[DFT (r2SCAN)] Fe7Co (space group Immm), Co and Fe on each other's sites, charge: 0: energy cost of swapping two nearby atoms = 0.04 eV
[DFT (r2SCAN)] YZrAs (space group I4/mmm), (103) surface, terminated by a half layer of Zr over As: outward shift δz of outer Zr atoms with respect to mid-slab = -0.10 angstrom